Simulation summary

initial complex formed between Ru(CO)3 and HI in the gas phase before the oxidative-addition step that yields RuHI(CO)3, singlet; ωB97M-V//ωB97X-D3(BJ) (remark: not checked against measurements); enthalpy at 298 K with respect to the infinitely separated reactants -84.7 kJ mol⁻¹
the reaction Mo(C6H6)2* → Mo(cyclo[CCHCHCHCHCH])(C6H6)* + H* on Mo(110) precovered with 4.6 O per nm², 1.75 nm² cell; r2SCAN+rVV10//rev-vdW-DF2 (remark: the same calculation in rev-vdW-DF2 missed its lab check on clean surfaces' barriers); forward barrier E_a,fwd, referenced to the adsorbed reactant 0.77 eV; transition-state destabilization relative to the clean surface, both energies referenced to the gas (positive = less stable) 0.20 eV
AlEt3 adsorbed on Si(100)-(2×1), with one Cl on each dimer atom, coverage 0.85 per nm², reacted: split into AlC4H10Cl (with Cl from the surface, unbound) and C2H5 (on Si), 1 Al-C bond opened; RPBE-D3//r2SCAN+rVV10 (remark: not checked against measurements; counts from the monomer, though the vapour can be largely dimers; other products may be lower); reaction energy for chemisorption from the gas, with reaction at the surface (negative = exothermic) -1.47 eV
IF5⁻ formation by electron attachment to gas-phase IF6 with loss of a neutral fluorine atom; CCSD(T)//ωB97X-D3(BJ) (remark: not checked against measurements); minimum energy thermochemically required for the reaction at 0 K -1.29 eV
gas-phase protolysis Ru(C2H5)Cp(CO)2 + N2H4 → Ru(NH2NH)Cp(CO)2 + C2H6; PBE0-D3(BJ)//ωB97X-D3(BJ) (remark: the same calculation in ωB97M-V missed its lab check on transition metals' reaction enthalpies); Δ_rH(298 K) 6.8 kJ mol⁻¹
H-covered Ni(100) at a coverage of 8.3 H atoms/nm², starting from the clean surface, reaction H(g) → H(surface), 0.96 nm² cell; RPBE//r2SCAN+rVV10 (remark: r2SCAN+rVV10 missed its lab check; its electronic state is in doubt); average reaction energy from zero to this coverage -2.66 eV
reaction Ti(CH3)2Cp2* → Ti(CH3)2(Cp)* + (Cp)* on Si-terminated C54-TiSi2(111); optB88-vdW//rev-vdW-DF2 (remark: the same calculation in rev-vdW-DF2 missed its lab check; a much lower path may exist; DFT didn't follow the whole path); forward barrier E_a,fwd, referenced to the adsorbed reactant 1.14 eV; E_TS relative to the gas-phase reactant 0.33 eV
SiCl2F2* → SiClF2* + Cl* step on the Si-terminated IrSi(011) slab (axes b < a < c); RPBE//rev-vdW-DF2 (remark: not checked against measurements); ΔE_r (each adsorbed species calculated separately) -1.35 eV
surface-bound Si2H6 on silicon-terminated NiSi2(111); optB88-vdW//rev-vdW-DF2 (remark: the same calculation in rev-vdW-DF2 missed its lab check on binding energies); Gibbs adsorption energy within the harmonic approximation at 200 °C and 10 Pa 0.65 eV; Gibbs adsorption energy within the harmonic approximation at 300 °C and 10 Pa 0.87 eV; Gibbs adsorption energy within the harmonic approximation at 400 °C and 10 Pa 1.08 eV
wurtzite AlN with 8.33% La on the cation sublattice, (0001) film at +3% biaxial strain, one quasi-random Al44La4N48 cell; DFT-PBEsol (remark: not checked against measurements); static relative permittivity ε_r normal to c at constant strain 10.67; ε_33^S (static) 13.09
V_O in a-In-Ga-Zn-O (In:Ga:Zn = 2:1:3), mean over samples, Fermi level at the conduction band minimum, against ½O2; DFT (r2SCAN) (remark: a learned potential made the glass; not checked against measurements); formation energy E^f[X^q] of the lowest-energy site, q = +2 1.49 eV; formation energy E^f[X^q] of the lowest-energy site, q = 0 2.72 eV
ditungsten carbide (W2C) (P-31m), Mo in solid solution, rich limits set by the pure elements or spontaneous vacancies, ignoring other compounds; optB86b-vdW on r2SCAN geometries (remark: not checked against measurements); activation energy for interstitial diffusion at equilibrium under W-rich conditions, referenced to the most stable site 6.73 eV; activation energy for interstitial diffusion at equilibrium under C-rich conditions, referenced to the most stable site 6.81 eV
4H-silicon carbide (P63mc), O interstitial neighboring a native C interstitial, 4H polytype, charge 0, C1 symmetry, local vibrational mode: the highest of 6; DFT (r2SCAN); harmonic vibrational frequency 1254 cm-1; harmonic vibrational wavenumber after ¹²C → ¹³C isotopic substitution of the defect's C 1221 cm-1; harmonic wavenumber after ¹⁶O → ¹⁸O isotopic substitution of the defect's oxygen 1252 cm-1; wavenumber ν̃ in the harmonic approximation (C-13 replacing one C-12 atom 1.52 Å away from the defect's C) 1245 cm-1
layered hexagonal (held flat) GaN with Zn on 8.33% of the cation sites and Ta on 4.17% of the cation sites, stress-free, one quasi-random Ga42Zn4Ta2N48 cell; DFT-PBEsol (remark: not checked against measurements); total energy difference with respect to the wurtzite phase 394.2 meV per formula unit
2H-tungsten diselenide (P63/mmc), Ba substitutional on W; r2SCAN+rVV10; net atomic charge of Ba from Bader analysis, defect charge state +1 1.15 e; net atomic charge of Ba from Bader analysis, defect charge state -1 1.10 e
Rh_4 on clean β-Mo2N(001), lowest form found, unreacted with the surface; RPBE (remark: the same calculation in r2SCAN+rVV10 missed its lab check; rests on an intact structure that is metastable against reacting with the surface); E_(N−1) + E_1 − E_N (adsorbed clusters and isolated adatom) 0.21 eV; energy to split into supported clusters of 2 and 2 atoms 1.23 eV
the reaction CH2CH* → CH2C* + H* on Si-terminated hexagonal MoSi2(10-11); rev-vdW-DF2 (remark: not checked against measurements); ΔE_r (each adsorbed species calculated separately) -0.01 eV
non-crystalline In–Ga–Zn oxide with [In]:[Ga]:[Zn] = 1:3:6, Zn atom (bonded to 4 O at 1.95 to 2.07 Å), defect-free, quenched sample 3; r2SCAN with semicore states (remark: such values missed their lab check; a learned potential made the glass); C_Q(⁶⁷Zn) 28.6 MHz
scandium trialuminide (Al3Sc) (Pm-3m), unsupported (111) film with a thickness of 0.71 nm, made, 3 atomic layers, with 3.5 F atoms/nm² adsorbed in an ordered layer on the top face; DFT (r2SCAN); DOS at E_F per conductor atom 0.387 states/(eV atom)
organosilicate glass (SiCOH) in porous form (methyl:Si = 2:3, cell formula Si27C18O45H54), reaction Si-O + H2 → Si-H + H-O of one molecule with one Si-O bond, mean over 3 typical bonds; PBE0-D3(BJ) on r2SCAN+rVV10 geometries (remark: the same calculation in r2SCAN+rVV10 missed its lab check on reaction energies; the glass is a bond-switching model); ΔE_rxn (vs. free molecule + empty glass, negative = favourable) 1.17 eV
monoclinic arsenic telluride, Sb substitutional on Te, on the 4i site with 3 As neighbours at a mean 2.82 Å; r2SCAN+rVV10 with HSE06 band edges (remark: spin-orbit coupling matters here, and is left out; a charge may not be stable; this method missed its lab check); (+1/−1) defect level above the top of the valence band 0.07 eV; (+1/−1) defect level below the bottom of the conduction band 0.69 eV
Fe-substituted polar orthorhombic ZrO2 with Fe on 6.25% of cation sites and 1.56% of the O sites vacant to compensate it, stress-free, one quasi-random Zr30Fe2O63 cell, uniform polarization reversal with oxygen crossing the cation planes, through Pbcm; DFT-PBEsol (remark: not checked against measurements); polarisation switching barrier 117.8 meV per formula unit; end-point energy difference of the switching path (final minus initial) at fixed dopant arrangement 4.4 meV per formula unit; P_sp (half the switching charge along c) 67.3 μC/cm²
O vacancy near the interface of the (001) face of monoclinic HfO2 on amorphous SiO2, 4.6 Å into the amorphous SiO2 from interface 2, at a site bonded to 2 Si; HISS (remark: one site in one model; not converged with the cell's size; the same calculation in HSE06 missed its lab check); E(+2/0) − E_v, m-HfO2 2.17 eV
bare TiN(100) versus amorphous SiO2 with 4.1 OH per nm², initial uptake of MoCl5 after the inhibitor pyridine (100 Pa; a layer with a one-molecule gap in each cell wherever it stays), precursor at 10 Pa; transition-state theory on rev-vdW-DF2//r2SCAN+rVV10 (no better than guessing on published processes) (remark: this method missed its lab check on sticking probabilities; first steps on ideal surfaces, not a film's selectivity; one patch of a glass that a learned potential made; the limits are for a further step that takes 1 s or no time; the slab has a lower form; this approach missed its lab check on selectivity; uptake on SiO2 may be too low; uptake on TiN(100) may be too high); lower end of the estimated range of log10 of the TiN(100) versus SiO2 uptake-rate ratio at 400 °C -7.2; upper limit of lg(R_TiN(100)/R_SiO2) at T = 400 °C 2.5
*SiH2N(C(CH3)(NCH3))(CH3) → *SiHN(C(CH3)(NCH3))(CH3) + *H over Ir(111); optB88-vdW//rev-vdW-DF2 (remark: the same calculation in rev-vdW-DF2 missed its lab check; the saddle is mainly another motion than the bond's breaking); forward barrier E_a,fwd, referenced to the adsorbed reactant 0.04 eV
isolated neutral Cs–Ir atom pair, lowest electronic state found; scalar-relativistic r2SCAN; E_HOMO at R = 0.9 Å -2.25 eV; E_HOMO at R = 1 Å -2.69 eV; E_HOMO at R = 1.1 Å -4.05 eV; E_HOMO at R = 1.2 Å -5.81 eV; E_HOMO at R = 1.3 Å -5.88 eV; E_HOMO at R = 1.4 Å -5.65 eV
amorphous SiO2 with 4.1 OH per nm², carrying the product of O-H* + MoOCl4 → O-MoOCl3* + HCl, H2 adsorbed, 1.45 nm² cell; r2SCAN+rVV10 (remark: one patch of a glass that a learned potential made; the slab has a lower form); d_min(H_molecule–Cl_surface) 3.47 Å; net Bader charge of the adsorbed molecule 0.00 e
Ni2 cluster adsorbed on clean GaN(10-10), lowest form found, unreacted with the surface; rev-vdW-DF2 (remark: the same calculation in r2SCAN+rVV10 missed its lab check; the program warned about an electronic state); mean adsorption energy per atom relative to free atoms (positive = exothermic) 3.50 eV
ruthenium aluminide (RuAl) (Pm-3m), in shear on (110) along [1-11], other stresses relaxed; RPBE; Cauchy shear stress at 1.4% shear strain 1.24 GPa; Cauchy shear stress at 3.5% shear strain 3.11 GPa; Cauchy shear stress at 7% shear strain 6.18 GPa; Cauchy shear stress at 10.5% shear strain 9.13 GPa; Cauchy shear stress at 14% shear strain 11.8 GPa; Cauchy shear stress at 17.5% shear strain 13.9 GPa
the gas-phase reaction [AlH2(NMe2)]2 → 2 AlH2(NMe2); a collision-limit estimate on CCSD(T)//PBE0-D3(BJ) (remark: not checked against measurements); log10(k∞,max/s⁻¹) at 200 °C -5.7; log10(k∞,max/s⁻¹) at 300 °C -1.4; log10(k∞,max/s⁻¹) at 400 °C 1.7
gas-phase ion-pair formation e⁻ + Al(acac) → Al⁺ + acac⁻ + e⁻, acac: acetylacetonato; B2GP-PLYP-D3(BJ)//ωB97X-D3(BJ) (remark: not checked against measurements); minimum energy thermochemically required for the reaction at 0 K 8.32 eV
hexagonal lanthanum oxide (P-3m1), missing O atom neighboring a N substitutional on O, in its lowest form at each charge; hybrid DFT (HSE06) (remark: the supercell may bias an open shell's anisotropy; its two charges lie on unlike sites or axes; not checked against measurements); defect level E(+1/0) − E_v, hydrostatic strain with ΔV/V₀ = -1.5% 3.870 eV; defect level E(+1/0) − E_v, hydrostatic strain with ΔV/V₀ = +1.5% 3.819 eV; defect level E(+1/0) − E_v, (001) biaxial strain of -2% 4.104 eV; defect level E(+1/0) − E_v, (001) biaxial strain of +2% 3.553 eV; ε(+1/0) − E_VBM for the lowest-energy orientation under [100] uniaxial stress at -1% strain 3.843 eV; ε(+1/0) − E_VBM for the lowest-energy orientation under [100] uniaxial stress at +1% strain 3.822 eV